Computed values

compound; symmetry; system; method; remark; result; lab value
Pb3O4; P42/mbc; -; HSE06 hybrid DFT; -; calculated energy gap 2.1 eV; band gap = 2.14 eV (red lead)
ZnGaPS; R3m; -; QSGW with the vertex; -; "quasiparticle band gap from QSGW including vertex corrections 3.15 eV; Eg^dir (QSGW + vertex) 3.15 eV"; -
InGeSe3; P-31m; -; r2SCAN+rVV10; -; "density 5.50 g/cm³; energy relative to competing phases -41 meV atom⁻¹; cohesive energy per atom 3.48 eV/atom"; -
Zr2V2C3; C2/m; dilute N solute; DFT (PBEsol); -; "solution energy of N on the C site -3.32 eV; enthalpy of solution of N substituting for C at the solubility limit 0.19 eV; misfit volume of substitutional nitrogen on the carbon sublattice -1.6 Å^3"; -
Ti2Ga3Al; Cmmm; -; r2SCAN meta-GGA; -; cell volume per atom 15 Å³/atom; -
(1 0 1)-oriented Sn5Se7 surface; C2/m; -; r2SCAN+rVV10; -; work function 5.0 eV; -
RbPd3O6; C2/m; -; r2SCAN meta-GGA; -; "density 5.02 g/cm³; energy relative to competing phases -5 meV atom⁻¹; cohesive energy per atom 3.74 eV/atom"; -
(3 0 1)-oriented Nb8Re surface; I4/mmm; -; r2SCAN meta-GGA; -; surface energy σ 2.4 J m-2; -
(1 0 0)-oriented Na4Ge2Te5 surface; P-1; -; r2SCAN+rVV10; -; VBM depth below vacuum 4.7 eV; -
Tb2In3Pb3; P4mm; -; r2SCAN+rVV10; -; formation energy -0.5 eV/atom; -
Ti3Te2; I4/mmm; -; vdW-DF3-opt2; -; calculated energy gap 0.0 eV; -
tetrafluorobenzoquinone; P21/c; -; HSE06 hybrid DFT; -; calculated direct band gap 2.77 eV; -
Zn4Ta2O9; P-3c1; -; derived from HSE06, and from the study of self-trapping (r2SCAN, with the carrier's self-interaction removed), with any spin-orbit correction; -; calculated conduction band minimum relative to the small hole polaron level, with any spin-orbit correction to Eg 3.88 eV; -
Ag7Al2; P-3m1; -; RPBE; -; "DFT-RPBE adsorption energy E_ads of O 0.22 eV; CO adsorption energy (RPBE) -0.21 eV; RPBE adsorption energy difference ΔE_O − ΔE_CO 0.43 eV"; -
W2Si; Fddd; -; r2SCAN meta-GGA; -; "elongation of the equilibrium morphology 1.05; flatness of the crystal's equilibrium form 1.02; largest {hkl} Wulff area fraction 26 %; mean surface energy of the equilibrium morphology 2.749 J m-2; formation energy of a 5-nanometer particle 0.149 eV/atom; equilibrium crystal shape (ECS) sphericity Ψ 0.96"; -
Sc3GaN; Pm-3m; -; r2SCAN meta-GGA; -; magnetic moment per atom 0.0 μB/atom; -
Sn4Sb2P; R-3m; -; r2SCAN+rVV10; -; "shear modulus μ 35 GPa; elastic modulus 85 GPa"; -
LiAg7Cr8Zr8S32; Fmm2; -; r2SCAN meta-GGA; -; magnetic moment per atom 0.0 μB/atom; -
cubic diamond (carbon); -; substitutional indium impurity (InC); r2SCAN, against HSE06's band edges; -; "donor ionisation energy (EC − ED) 4.33 eV; acceptor ionization energy 1.84 eV; energy separation between the deepest defect level and the nearest band edge 1.84 eV"; -
scheelite-type thorium orthogermanate; -; -; HSE06 hybrid DFT; -; calculated energy gap 6.1 eV; -
HgCd3; P63/mmc; -; r2SCAN meta-GGA; -; cell volume per atom 22 Å³/atom; -
TlNdS2; R-3m; -; r2SCAN+rVV10; -; "density 6.19 g/cm³; energy relative to competing phases -10 meV atom⁻¹"; -
K2TaNiSe4; C2/c; (001) surface; r2SCAN+rVV10; -; VBM depth below vacuum 4.1 eV; -
theta-tantalum(III) nitride; P-6m2; -; r2SCAN meta-GGA; -; formation energy -1.3 eV/atom; TaN (hexagonal): formation enthalpy = -251 kJ/mol (298 K)
Fe5Ni7; C2/m; -; r2SCAN meta-GGA; -; "shear modulus μ 67 GPa; elastic modulus 179 GPa"; -
Tl3GdBr6; C2; -; HSE06 hybrid DFT; -; calculated energy gap 3.9 eV; -
(1 1 0)-oriented Ta2Ni5 surface; Ibam; nonmagnetic calculation; r2SCAN meta-GGA; -; surface energy σ 2.4 J m-2; -
TlMo6Se8; R-3; -; r2SCAN meta-GGA; -; "density 7.01 g/cm³; energy relative to competing phases 44 meV atom⁻¹; cohesive energy per atom 4.34 eV/atom; Fermi-level density of states 0.59 per eV per atom"; -
(0 1 2)-oriented Sc2Au surface; Pnma; -; DFT (PBEsol); -; surface energy σ 1.6 J m-2; -
nickel(II) pyrovanadate; P21/c; -; r2SCAN+U; the magnetic order is undecided; "highest magnetic moment on any atom 1.69 μB; volume magnetization μ0M 0.00 T; energy gain of the FM state over the most stable alternative spin configuration -3 meV per magnetic atom"; -
BaVTeO6; P-31c; -; r2SCAN+U; -; formation energy -2.2 eV/atom; -
MgSc2O4; Fd-3m; -; r2SCAN+U+rVV10; -; density 3.56 g/cm³; -